Calculated properties

According to LDA, monoclinic Ca1 N8 Sr3 Zr4 in C2/m, monoclinic (remark: doubtful: it includes the strain energy of another functional's geometry) has a ΔE_mix vs. Imma CaZrN2 and Imma SrZrN2 of 35.77 meV per atom.